Computed values

CaCr2S4 in Imma by r2SCAN => saturation magnetic polarisation J$_s$ 0.51 T
cubic Ni$_4$Cu$_3$YO$_{12}$ in No. 204 by r2SCAN+U => saturation magnetic polarisation J$_s$ 0.25 T, degree of spin polarisation at the Fermi energy 100 %
Ba12SrAg6 in Im-3 by r2SCAN => saturation magnetic polarisation J$_s$ 0.011 T, degree of spin polarisation at the Fermi energy -9 %
triclinic C$_{26}$H$_{32}$N$_{10}$NiS$_2$ in No. 2 by r2SCAN+rVV10 => saturation magnetic polarisation J$_s$ 0.033 T
tetragonal PdNi$_8$ in No. 139 by r2SCAN => saturation magnetic polarisation J$_s$ 0.75 T, degree of spin polarisation at the Fermi energy -76 %
NaGdP4O12 in P21/c by r2SCAN => saturation magnetic polarisation J$_s$ 0.35 T
tetragonal BaCs$_5$I$_8$ in No. 82 by r2SCAN+rVV10 => saturation magnetic polarisation J$_s$ 0.017 T, degree of spin polarisation at the Fermi energy -100 %
orthorhombic Pt$_6$Pd$_5$Rh in No. 71 by r2SCAN => saturation magnetic polarisation J$_s$ 0.34 T, degree of spin polarisation at the Fermi energy -25 %
monoclinic CoNiAs$_2$S$_2$ in No. 4 by r2SCAN => saturation magnetic polarisation J$_s$ 0.13 T, degree of spin polarisation at the Fermi energy 100 %
tetragonal Pd$_{12}$FeV$_3$ in No. 123 by r2SCAN => saturation magnetic polarisation J$_s$ 0.30 T, degree of spin polarisation at the Fermi energy 1 %
trigonal VCd$_2$Tl$_3$F$_9$ in No. 164 by r2SCAN+U => saturation magnetic polarisation J$_s$ 0.14 T
tetragonal SnFeNa$_2$S$_4$ in No. 82 by r2SCAN+rVV10 => saturation magnetic polarisation J$_s$ 0.24 T